DFT results

optPBE-vdW run on AlB3PSbAs2 [Cm] (remark: doubtful: it includes the strain energy of another functional's geometry) finished: mixing energy relative to AlB3PAs3 and AlB3PSb3 in the Pm structure = -3.735 meV/atom